| Compound | Space group | Case | Method | Remark | Specific surface energy [J/m^2] |
|---|---|---|---|---|---|
| cubic Ca₇F₁₆Y(110) | Fm-3m | - | r²SCAN | - | 0.48 |
| tetragonal Mo₄Nb₂W₃(109) | I4/mmm | - | r²SCAN | - | 3.10 |
| monoclinic O₇Ta₂Zn₂(021) | C2/m | - | r²SCAN | perhaps lowered by a distortion | 0.66 |
| monoclinic NiSTl(100) | P2₁/c | non-spin-polarized | r²SCAN+rVV10 | - | 0.30 |
| tetragonal AlCo₂Fe₂(103) | I4/mmm | - | r²SCAN | - | 2.59 |
| Ag16BiAl15Te8Se24 | P1 | (1-32) surface | r²SCAN | - | 0.35 |
| rhombohedral I₆Na₂Nb(10-17) | R-3 | - | r²SCAN+rVV10 | - | 0.16 |
| tetragonal AgCuGaInTe₄(102) | I-4 | - | r²SCAN | - | 0.35 |